compound; symmetry; case; functional; remark; result
HfSnGe2O8; I-4; -; BEEF-vdW; -; theoretical direct band gap 2.138 eV
Zr3S2Se2Te2; P3m1; -; LDA; -; enthalpy of formation -1.30 eV per atom
In4GaP2Sb3; R3m; -; PET-OMat-S (machine-learned potential); -; lowest ω_opt(Γ) (< 0 if imaginary) 26.08 cm^-1
SrPtAuZn; R3m; in the SrPtCuZn lattice; PBEsol; -; lowest ω_opt(Γ) (< 0 if imaginary) 77.96 cm^-1
Hf4AlN2Te; P-6m2; -; r²SCAN; -; enthalpy of formation -1.07 eV per atom
Y4AsS3; I4/mmm; -; HSE12s; -; average DOS within approximately ±0.2 eV of the Fermi level 0.345 states/eV per atom
Sc2Ni3Rh3B4; Cmmm; -; PBEsol; -; enthalpy of formation -0.60 eV per atom
Lu2ZrN2; R-3m; -; LDA; doubtful: it includes the strain energy of another functional's geometry; enthalpy of formation -1.73 eV per atom